crystal; system; method; remark; potential energy U, with U = 0 for the slab at rest and the projectile infinitely far away [eV]
Mo(110) with 0.5 ML O in threefold hollows, (2×1); one impact of a neutral 35 eV Ar atom, normal incidence, aimed 0.1 Å from the highest Mo atom, on a line passing 1.77 Å from O 1.1 Å above the top and 1.78 Å from O 1.1 Å above the top, slab at 0 K, at the moment of greatest force on the projectile; RPBE on r²SCAN geometries; "not checked against measurements; one trajectory, not a mean"; 24.77
clean TiN(100) surface; one impact of a neutral 25 eV Cl atom, incident along the normal, aimed at a point 0.1 Å from the highest Ti atom, on a line that passes 0.10 Å from Ti 0.2 Å below the top and 0.10 Å from N 2.2 Å below the top, slab at 0 K, at the moment of the greatest force on the projectile; DFT-r2SCAN; "not checked against measurements; one trajectory, not a mean"; 16.46
rearranged form of bare monoclinic HfO2(001); one impact of a neutral 25 eV Ar atom, incident along the normal, aimed at a point 0.1 Å from the highest Hf atom, on a line that passes 1.72 Å from O at the top and 0.10 Å from Hf 0.9 Å below the top, slab at 0 K, at the moment of the greatest force on the projectile; r²SCAN+rVV10 on r²SCAN geometries; "not checked against measurements; one trajectory, not a mean"; 20.13